Calculated properties

1. 12.5 cat.% P-doped tetragonal HfO2 (P42/nmc) with compensating vacancies on 3.12% of cation sites, zero external stress, random alloy modelled by one Hf27P4O64 SQS: r2SCAN+rVV10 (remark: the tetragonal cell is distorted, and is tetragonal only on average) average Bader charge of P 3.88 e, average Bader charge of Hf 2.73 e, average Bader charge of O -1.39 e